Simulation summary

Q: What does r2SCAN+rVV10 give for C8H14O12Sr2 (space group P21/c) (remark: without LO-TO splitting)?
A: The highest phonon wavenumber at q = 0 (without LO–TO splitting) is 3635 cm⁻¹.

Task: estimate the DFT (r2SCAN) result for Hf3O3N2 (space group Cmc21).
Answer: ν of the strongest IR band 462 cm⁻¹, intensity of the strongest IR band 3062 km/mol, IR intensity summed over all modes 11148 km/mol and highest polar longitudinal optical phonon frequency 875 cm⁻¹